Computed values

bare W(110), MoO2Cl2 adsorbed on a full inhibitor layer of ethanol (bound by EtOH → C2H5O* + ½ H2; 6.7 per nm²), less one molecule per cell,, 1.48 nm² cell by r2SCAN+rVV10 (remark: it binds more strongly between the inhibitors; the adsorbed precursor is ionized, so this holds only at about one per cell; the reference layer relaxed to a lower form) → shortest O–H distance between the molecule and an inhibitor (O in the molecule, H in the inhibitor) 2.46 Å, z-position of the precursor Mo relative to the top heavy atom of the undisturbed layer 2.1 Å, q_Bader of the adsorbed molecule -0.57 e
TiN (100), bare, Mo(CO)6 adsorbed on a full inhibitor layer of benzotriazole (bound by benzotriazole → C6H4N3* + ½ H2; 5.0 per nm²), less one molecule per cell,, lateral cell area: 1.78 nm² by r2SCAN+rVV10 → shortest O–H distance between the molecule and an inhibitor (O in the molecule, H in the inhibitor) 2.44 Å, z-position of the precursor Mo relative to the top heavy atom of the undisturbed layer 3.5 Å, q_Bader of the adsorbed molecule -0.02 e
bare Ru(0001), tris(tert-butoxy)(hydroxy)silane adsorbed on a full inhibitor layer of aniline (bound by aniline → C6H6N* + ½ H2; 1.9 per nm²), 1.57 nm² cell by r2SCAN+rVV10 → shortest O–H distance between the molecule and an inhibitor (O in the molecule, H in the inhibitor) 2.25 Å, shortest H–N distance between the molecule and an inhibitor (H in the molecule, N in the inhibitor) 1.74 Å, z-position of the precursor Si relative to the top heavy atom of the undisturbed layer 2.5 Å, q_Bader of the adsorbed molecule -0.08 e